HSE06 run on alpha-gallium nitride, defect pair of Ca incorporated on the Ga sublattice and Mn incorporated on the Ga sublattice (Ca_Ga–Mn_Ga), charge +1, spin 1, about Cs symmetry, nucleus: Ga with 4 N at 1.91 to 2.02 Å, 3.25 Å from the atom with the most spin, mean of 2 alike finished: ⁶⁹Ga quadrupolar coupling constant CQ = 31.8 MHz, EFG asymmetry parameter η = 0.36, site spin magnetisation (Voronoi-cell integration) = 0.009 electrons, PAW-sphere s spin population of the atom = 0.003 electrons, atomic p spin population ρp (PAW sphere) = 0.006 electrons
r2SCAN on HSE06 geometries run on β-gallium oxide in C2/m, defect pair of In incorporated on the Ga sublattice and Mg incorporated on the Ga sublattice (In_Ga–Mg_Ga), charge +1, spin 1, on the Ga site with 6 O at a mean 2.00 Å and the Ga site with 6 O at a mean 2.00 Å, about C1 symmetry, nucleus: Ga with 4 O at 1.81 to 1.91 Å, 3.65 Å from the atom with the most spin finished: ⁶⁹Ga quadrupolar coupling constant CQ = 28.4 MHz, site spin magnetisation (Voronoi-cell integration) = -0.006 electrons